First-principles data

DFT (PBE) gives a (001)-oriented surface of O₂V(B) (18.5 Å film) a magnetic moment of 0.3 μB per atom.

r2SCAN meta-GGA predicts that the Fe₃NiP₂(100) surface (space group Pmn2₁) (5.3 Å film) has a magnetic moment of 1.1 μB per atom.

DFT (PBEsol) predicts that CrTe₂Zn (space group R3̄m) (remark: not the ground state) has a magnetic moment of 0.8 μB per atom.

rSCAN gives C₆Cr₅Nb (space group Pmmm) (remark: doubtful) a magnetic moment of 0.8 μB per atom.